{"formula": "face-centered cubic Rh", "case": "Al–vacancy pair (AlRh–VRh), lowest-energy structure on the migration pathway", "xc": "RPBE", "remark": "a rival form or path lies close; the same calculation in PBEsol missed its lab check", "lowest eigenvalue of the elastic dipole tensor (positive for lattice expansion) [eV]": -7.5, "P2, elastic dipole tensor eigenvalue with P1 ≤ P2 ≤ P3 (positive for expansion) [eV]": -7.1, "largest principal value of the elastic dipole tensor (positive for lattice expansion) [eV]": -7.1}
{"formula": "wurtzite GaN", "case": "Pd substitutional on Ga (PdGa), global-minimum configuration found for each charge state", "xc": "DD-r2SCAN", "remark": "not checked against measurements", "lowest principal value of the defect elastic dipole, q = +1, Fermi energy at the valence-band maximum (expansion positive) [eV]": -0.3, "intermediate principal value of the elastic dipole tensor (positive = expansive) for charge state +1, Fermi level at the VBM [eV]": 9.6, "largest principal value of the elastic dipole tensor in charge state +1 with the Fermi level at the VBM (positive for lattice expansion) [eV]": 9.6}
{"formula": "zinc-blende SiGe", "sg": "F-43m", "case": "P on Ge's site next to Sb on Si's site, an ordered alloy, in its lowest form at each charge", "xc": "DD-r2SCAN", "remark": "not checked against measurements", "P_min (q = 0), lowest principal value of the elastic dipole tensor Pij (P > 0 for expansion) [eV]": 1.5, "P2 (q = 0), elastic dipole tensor eigenvalue with P1 ≤ P2 ≤ P3 (positive for expansion) [eV]": 1.5, "maximum eigenvalue of the elastic dipole tensor Pij for q = 0 (positive = expansive) [eV]": 12.6}
{"formula": "monoclinic HfO2", "case": "Tc on the Hf site, global-minimum configuration found for each charge state", "xc": "r2SCAN", "remark": "the supercell may bias an open shell's anisotropy; not checked against measurements", "lowest principal value of the defect elastic dipole, q = +1, Fermi energy at the valence-band maximum (expansion positive) [eV]": -9.6, "intermediate principal value of the elastic dipole tensor (positive = expansive) for charge state +1, Fermi level at the VBM [eV]": -6.9, "largest principal value of the elastic dipole tensor in charge state +1 with the Fermi level at the VBM (positive for lattice expansion) [eV]": -4.9}
{"formula": "CuAu-I ordered InGaAs2", "sg": "P-4m2", "case": "Ga on As's site, an ordered alloy, in its lowest form at each charge", "xc": "r2SCAN", "remark": "not checked against measurements", "P_min (q = 0), lowest principal value of the elastic dipole tensor Pij (P > 0 for expansion) [eV]": -9.5, "P2 (q = 0), elastic dipole tensor eigenvalue with P1 ≤ P2 ≤ P3 (positive for expansion) [eV]": 4.9, "maximum eigenvalue of the elastic dipole tensor Pij for q = 0 (positive = expansive) [eV]": 6.3}
{"formula": "monoclinic ZrO₂", "case": "Os substitutional on Zr (OsZr), global-minimum configuration found for each charge state", "xc": "r2SCAN", "remark": "the supercell may bias an open shell's anisotropy; not checked against measurements", "P_min (q = 0), lowest principal value of the elastic dipole tensor Pij (P > 0 for expansion) [eV]": -8.8, "P2 (q = 0), elastic dipole tensor eigenvalue with P1 ≤ P2 ≤ P3 (positive for expansion) [eV]": -0.8, "maximum eigenvalue of the elastic dipole tensor Pij for q = 0 (positive = expansive) [eV]": 2.9}
{"formula": "β-Ga₂O₃", "sg": "C2/m", "case": "Fe substitutional on Ga (FeGa), global-minimum configuration found for each charge state", "xc": "r2SCAN", "remark": "the supercell may bias an open shell's anisotropy; not checked against measurements", "P_min (q = 0), lowest principal value of the elastic dipole tensor Pij (P > 0 for expansion) [eV]": 1.9, "P2 (q = 0), elastic dipole tensor eigenvalue with P1 ≤ P2 ≤ P3 (positive for expansion) [eV]": 2.2, "maximum eigenvalue of the elastic dipole tensor Pij for q = 0 (positive = expansive) [eV]": 2.2}
{"formula": "4H-SiC", "sg": "P63mc", "case": "B on C's site next to a vacancy of C, in its lowest form at each charge", "xc": "DD-r2SCAN", "remark": "not checked against measurements", "P_min (q = 0), lowest principal value of the elastic dipole tensor Pij (P > 0 for expansion) [eV]": -2.8, "P2 (q = 0), elastic dipole tensor eigenvalue with P1 ≤ P2 ≤ P3 (positive for expansion) [eV]": 2.9, "maximum eigenvalue of the elastic dipole tensor Pij for q = 0 (positive = expansive) [eV]": 15.3}
{"formula": "Ga1 In1 O4 Zn1", "sg": "P2/m", "case": "Li substitutional on Zn (LiZn), cations ordered, energetically most favourable configuration at each charge", "xc": "HSE06", "remark": "not checked against measurements", "lowest principal value of the defect elastic dipole, q = -1, Fermi energy at the valence-band maximum (expansion positive) [eV]": -6.2, "intermediate principal value of the elastic dipole tensor (positive = expansive) for charge state -1, Fermi level at the VBM [eV]": -1.8, "largest principal value of the elastic dipole tensor in charge state -1 with the Fermi level at the VBM (positive for lattice expansion) [eV]": -0.6}
{"formula": "wurtzite ZnO", "sg": "P6₃mc", "case": "Cu substitutional on Zn paired with interstitial Li (Cu_{Zn}–Liᵢ), global-minimum configuration found for each charge state", "xc": "HSE06", "remark": "not checked against measurements", "lowest principal value of the defect elastic dipole, q = +1, Fermi energy at the valence-band maximum (expansion positive) [eV]": 3.6, "intermediate principal value of the elastic dipole tensor (positive = expansive) for charge state +1, Fermi level at the VBM [eV]": 4.9, "largest principal value of the elastic dipole tensor in charge state +1 with the Fermi level at the VBM (positive for lattice expansion) [eV]": 6.8}
{"formula": "3C-GaP", "case": "Mg substitutional on Ga paired with interstitial H (Mg_{Ga}–Hᵢ), global-minimum configuration found for each charge state", "xc": "r2SCAN", "remark": "the pair may not be bound; not checked against measurements", "lowest principal value of the defect elastic dipole, q = -2, Fermi energy at the valence-band maximum (expansion positive) [eV]": 2.6, "intermediate principal value of the elastic dipole tensor (positive = expansive) for charge state -2, Fermi level at the VBM [eV]": 6.0, "largest principal value of the elastic dipole tensor in charge state -2 with the Fermi level at the VBM (positive for lattice expansion) [eV]": 7.0}
{"formula": "hexagonal La₂O₃", "case": "lanthanum–oxygen divacancy (VLa–VO), global-minimum configuration found for each charge state", "xc": "DD-r2SCAN", "remark": "not checked against measurements", "lowest principal value of the defect elastic dipole, q = -1, Fermi energy at the valence-band maximum (expansion positive) [eV]": 5.0, "intermediate principal value of the elastic dipole tensor (positive = expansive) for charge state -1, Fermi level at the VBM [eV]": 5.3, "largest principal value of the elastic dipole tensor in charge state -1 with the Fermi level at the VBM (positive for lattice expansion) [eV]": 6.7}
{"formula": "zinc-blende GaAs", "sg": "F4̄3m", "case": "interstitial H (Hᵢ), lowest-energy structure on the migration pathway", "xc": "PBEsol", "remark": "the same calculation in r2SCAN missed its lab check", "lowest principal value of the defect elastic dipole, q = -1, Fermi energy at the valence-band maximum (expansion positive) [eV]": -0.3, "intermediate principal value of the elastic dipole tensor (positive = expansive) for charge state -1, Fermi level at the VBM [eV]": 1.2, "largest principal value of the elastic dipole tensor in charge state -1 with the Fermi level at the VBM (positive for lattice expansion) [eV]": 1.2}
{"formula": "rhombohedral LaAlO3", "sg": "R-3c", "case": "vacancy of La next to a vacancy of O, in its lowest form at each charge", "xc": "HSE06", "remark": "rough, as the host's stress is far from linear; depends on the cell's size; not checked against measurements", "lowest principal value of the defect elastic dipole, q = +1, Fermi energy at the valence-band maximum (expansion positive) [eV]": -8.0, "intermediate principal value of the elastic dipole tensor (positive = expansive) for charge state +1, Fermi level at the VBM [eV]": 3.1, "largest principal value of the elastic dipole tensor in charge state +1 with the Fermi level at the VBM (positive for lattice expansion) [eV]": 15.9}
{"formula": "alpha-quartz SiO₂", "case": "interstitial K (Kᵢ), lowest-energy structure on the migration pathway", "xc": "r2SCAN", "remark": "depends on the cell's size; not checked against measurements", "lowest principal value of the defect elastic dipole, q = +1, Fermi energy at the valence-band maximum (expansion positive) [eV]": 3.9, "intermediate principal value of the elastic dipole tensor (positive = expansive) for charge state +1, Fermi level at the VBM [eV]": 6.4, "largest principal value of the elastic dipole tensor in charge state +1 with the Fermi level at the VBM (positive for lattice expansion) [eV]": 11.9}
{"formula": "diamond cubic Si", "sg": "Fd-3m", "case": "Rh on Si's site, in its lowest form at each charge", "xc": "HSE06", "P_min (q = 0), lowest principal value of the elastic dipole tensor Pij (P > 0 for expansion) [eV]": -5.7, "P2 (q = 0), elastic dipole tensor eigenvalue with P1 ≤ P2 ≤ P3 (positive for expansion) [eV]": -4.8, "maximum eigenvalue of the elastic dipole tensor Pij for q = 0 (positive = expansive) [eV]": 3.3}
{"formula": "w-AlN", "case": "Li substitutional on Al paired with an O substitutional on N (LiAl–ON), global-minimum configuration found for each charge state", "xc": "DD-r2SCAN", "remark": "not checked against measurements", "lowest principal value of the defect elastic dipole, q = -1, Fermi energy at the valence-band maximum (expansion positive) [eV]": -5.5, "intermediate principal value of the elastic dipole tensor (positive = expansive) for charge state -1, Fermi level at the VBM [eV]": 5.8, "largest principal value of the elastic dipole tensor in charge state -1 with the Fermi level at the VBM (positive for lattice expansion) [eV]": 7.2}
{"formula": "rutile GeO₂", "sg": "P4₂/mnm", "case": "F substitutional on O paired with an O monovacancy (FO–VO), lowest-energy structure on the migration pathway", "xc": "HSE06", "remark": "a rival form or path lies close; not checked against measurements", "lowest principal value of the defect elastic dipole, q = +1, Fermi energy at the valence-band maximum (expansion positive) [eV]": -8.8, "intermediate principal value of the elastic dipole tensor (positive = expansive) for charge state +1, Fermi level at the VBM [eV]": -0.8, "largest principal value of the elastic dipole tensor in charge state +1 with the Fermi level at the VBM (positive for lattice expansion) [eV]": 5.2}
{"formula": "β-Si₃N₄", "case": "Ta substitutional on Si (TaSi), global-minimum configuration found for each charge state", "xc": "DD-r2SCAN", "remark": "the spin is unsure; not checked against measurements", "lowest principal value of the defect elastic dipole, q = -1, Fermi energy at the valence-band maximum (expansion positive) [eV]": 10.0, "intermediate principal value of the elastic dipole tensor (positive = expansive) for charge state -1, Fermi level at the VBM [eV]": 23.7, "largest principal value of the elastic dipole tensor in charge state -1 with the Fermi level at the VBM (positive for lattice expansion) [eV]": 24.6}
{"formula": "HfZrO4", "sg": "Pc", "case": "F on O's site next to N on O's site, an ordered alloy, in its lowest form at each charge", "xc": "DD-r2SCAN", "remark": "not checked against measurements", "P_min (q = 0), lowest principal value of the elastic dipole tensor Pij (P > 0 for expansion) [eV]": -1.7, "P2 (q = 0), elastic dipole tensor eigenvalue with P1 ≤ P2 ≤ P3 (positive for expansion) [eV]": 4.9, "maximum eigenvalue of the elastic dipole tensor Pij for q = 0 (positive = expansive) [eV]": 6.5}
{"formula": "hafnon (HfSiO₄)", "case": "Sn substitutional on Hf (SnHf), global-minimum configuration found for each charge state", "xc": "HSE06", "remark": "the supercell may bias an open shell's anisotropy; not checked against measurements", "lowest principal value of the defect elastic dipole, q = +1, Fermi energy at the valence-band maximum (expansion positive) [eV]": -2.5, "intermediate principal value of the elastic dipole tensor (positive = expansive) for charge state +1, Fermi level at the VBM [eV]": -0.4, "largest principal value of the elastic dipole tensor in charge state +1 with the Fermi level at the VBM (positive for lattice expansion) [eV]": 4.3}
{"formula": "C", "sg": "Fd3̄m", "case": "C interstitial (Cᵢ), global-minimum configuration found for each charge state", "xc": "r2SCAN", "lowest principal value of the defect elastic dipole, q = -1, Fermi energy at the valence-band maximum (expansion positive) [eV]": 13.0, "intermediate principal value of the elastic dipole tensor (positive = expansive) for charge state -1, Fermi level at the VBM [eV]": 15.4, "largest principal value of the elastic dipole tensor in charge state -1 with the Fermi level at the VBM (positive for lattice expansion) [eV]": 65.7}
{"formula": "sapphire (Al₂O₃)", "case": "Co substitutional on Al (CoAl), global-minimum configuration found for each charge state", "xc": "DD-r2SCAN", "remark": "not checked against measurements", "P_min (q = 0), lowest principal value of the elastic dipole tensor Pij (P > 0 for expansion) [eV]": 0.9, "P2 (q = 0), elastic dipole tensor eigenvalue with P1 ≤ P2 ≤ P3 (positive for expansion) [eV]": 1.0, "maximum eigenvalue of the elastic dipole tensor Pij for q = 0 (positive = expansive) [eV]": 1.0}
{"formula": "anatase TiO₂", "case": "Mn substitutional on Ti (MnTi), global-minimum configuration found for each charge state", "xc": "DD-r2SCAN", "remark": "the supercell may bias an open shell's anisotropy; not checked against measurements", "lowest principal value of the defect elastic dipole, q = -1, Fermi energy at the valence-band maximum (expansion positive) [eV]": -1.0, "intermediate principal value of the elastic dipole tensor (positive = expansive) for charge state -1, Fermi level at the VBM [eV]": 6.0, "largest principal value of the elastic dipole tensor in charge state -1 with the Fermi level at the VBM (positive for lattice expansion) [eV]": 6.0}
{"formula": "Mg1 O1", "sg": "Fm3̄m", "case": "Pt substitutional on Mg (PtMg), global-minimum configuration found for each charge state", "xc": "DD-r2SCAN", "remark": "the supercell may bias an open shell's anisotropy; not checked against measurements", "lowest principal value of the defect elastic dipole, q = +1, Fermi energy at the valence-band maximum (expansion positive) [eV]": 2.7, "intermediate principal value of the elastic dipole tensor (positive = expansive) for charge state +1, Fermi level at the VBM [eV]": 2.7, "largest principal value of the elastic dipole tensor in charge state +1 with the Fermi level at the VBM (positive for lattice expansion) [eV]": 11.3}
{"formula": "theta-TaN", "sg": "P6̄m2", "case": "Mg substitutional on Ta (MgTa)", "xc": "r2SCAN", "remark": "not checked against measurements", "lowest eigenvalue of the elastic dipole tensor (positive for lattice expansion) [eV]": -7.5, "P2, elastic dipole tensor eigenvalue with P1 ≤ P2 ≤ P3 (positive for expansion) [eV]": 2.0, "largest principal value of the elastic dipole tensor (positive for lattice expansion) [eV]": 2.0}
{"formula": "khatyrkite (CuAl₂)", "case": "Sn substitutional on Al (SnAl)", "xc": "RPBE", "remark": "not checked against measurements", "lowest eigenvalue of the elastic dipole tensor (positive for lattice expansion) [eV]": 4.5, "P2, elastic dipole tensor eigenvalue with P1 ≤ P2 ≤ P3 (positive for expansion) [eV]": 5.3, "largest principal value of the elastic dipole tensor (positive for lattice expansion) [eV]": 6.7}
{"formula": "C54 TiSi2", "sg": "Fddd", "case": "Y on Ti's site", "xc": "RPBE", "remark": "not checked against measurements", "lowest eigenvalue of the elastic dipole tensor (positive for lattice expansion) [eV]": 11.1, "P2, elastic dipole tensor eigenvalue with P1 ≤ P2 ≤ P3 (positive for expansion) [eV]": 13.4, "largest principal value of the elastic dipole tensor (positive for lattice expansion) [eV]": 16.8}
{"formula": "c-BN", "case": "C substitutional on B paired with a B monovacancy (CB–VB), global-minimum configuration found for each charge state", "xc": "HSE06", "remark": "not checked against measurements", "lowest principal value of the defect elastic dipole, q = -1, Fermi energy at the valence-band maximum (expansion positive) [eV]": -5.5, "intermediate principal value of the elastic dipole tensor (positive = expansive) for charge state -1, Fermi level at the VBM [eV]": 3.2, "largest principal value of the elastic dipole tensor in charge state -1 with the Fermi level at the VBM (positive for lattice expansion) [eV]": 4.9}
{"formula": "N2 O1 Si2", "sg": "Cmc2₁", "case": "interstitial Cl (Clᵢ), lowest-energy structure on the migration pathway", "xc": "r2SCAN", "remark": "not checked against measurements", "lowest principal value of the defect elastic dipole, q = -1, Fermi energy at the valence-band maximum (expansion positive) [eV]": 12.5, "intermediate principal value of the elastic dipole tensor (positive = expansive) for charge state -1, Fermi level at the VBM [eV]": 15.7, "largest principal value of the elastic dipole tensor in charge state -1 with the Fermi level at the VBM (positive for lattice expansion) [eV]": 16.1}
{"formula": "cubic Y2O3", "sg": "Ia-3", "case": "N on O's site next to interstitial H, in its lowest form at each charge", "xc": "DD-r2SCAN", "remark": "not checked against measurements", "P_min (q = 0), lowest principal value of the elastic dipole tensor Pij (P > 0 for expansion) [eV]": 0.7, "P2 (q = 0), elastic dipole tensor eigenvalue with P1 ≤ P2 ≤ P3 (positive for expansion) [eV]": 3.3, "maximum eigenvalue of the elastic dipole tensor Pij for q = 0 (positive = expansive) [eV]": 6.7}
{"formula": "face-centered cubic Au", "case": "Pd–vacancy pair (PdAu–VAu), lowest-energy structure on the migration pathway", "xc": "r2SCAN", "remark": "a rival form or path lies close; the same calculation in PBEsol missed its lab check", "lowest eigenvalue of the elastic dipole tensor (positive for lattice expansion) [eV]": -10.8, "P2, elastic dipole tensor eigenvalue with P1 ≤ P2 ≤ P3 (positive for expansion) [eV]": -10.6, "largest principal value of the elastic dipole tensor (positive for lattice expansion) [eV]": -10.6}